Calculated properties

At the r2SCAN on r2SCAN+rVV10 geometries level, a surface Hf atom (bonded to 6 O; 1.2 Å below the surface's top heavy atom; one of 4 alike) of hydroxylated monoclinic HfO2(001), with 7.6 bridging OH per nm² shows a ground-state Bader charge of Hf of 2.61 e and a final-state partial charge on Hf from Bader analysis, including the charge of the core hole of 2.76 e.